We ran DFT-r2SCAN on a Ga atom (bonded to 5 O; 2.83 Å from the defect) at interstitial H (charge -1; as H on metal; nearest metals Ga at 1.6 Å, Ga at 1.8 Å, Ga at 2.8 Å, Ga at 2.8 Å and Ga at 3.0 Å) in amorphous Ga2O3 (remark: not checked against measurements; a learned potential made the glass; usually not the lowest form at this charge; includes a lasting rearrangement of the glass; without the cell's charged background, about 0.2 eV higher per unit of positive charge; with the core hole its sign may differ) and found that its initial-state Ga 1s binding-energy shift (relative to its element's mean in the defect-free film) is 0.21 eV and its initial-state Ga 1s binding-energy shift (relative to the same atom without the defect) is 0.10 eV. We ran DFT-r2SCAN on a Ga atom (bonded to 4 O; to 5 O without the defect; 3.94 Å from the defect) at interstitial H (charge -1; as a hydroxyl; nearest metals Ga at 2.4 Å, Ga at 2.5 Å, Ga at 2.9 Å, Ga at 3.0 Å and Ga at 3.2 Å) in amorphous gallium zinc oxide with an atomic Ga:Zn ratio of 5:1 (remark: not checked against measurements; a learned potential made the glass; metals trap two of the electrons; includes a lasting rearrangement of the glass; without the cell's charged background, about 0.2 eV higher per unit of positive charge; with the core hole its sign may differ) and found that its initial-state Ga 1s binding-energy shift (relative to its element's mean in the defect-free film) is 0.14 eV and its initial-state Ga 1s binding-energy shift (relative to the same atom without the defect) is 0.02 eV.